Computed values

formula & symmetry & case & functional & 4ph share of the total scattering rate of heat-carrying phonons in a PBEsol phonon BTE calculation at room temperature [%] & Λ_50 (PBEsol phonon BTE, 300 K) [nm] \\
\hline
CeTh2O6 & I4/mmm, No. 139 & temperature: 300 & DFT (PBEsol) & 4 & 21.7 \\
CsCuTeO3 & P2_1/m, No. 11 & temperature: 300 & DFT (PBEsol) & 33 & 2.1 \\
BeAuScS3 & P-3m1, No. 164 & temperature: 300 & DFT (PBEsol) & 11 & 18.8 \\
NaSbTeO6 & P312, No. 149 & temperature: 300 & DFT (PBEsol) & 14 & 40.4 \\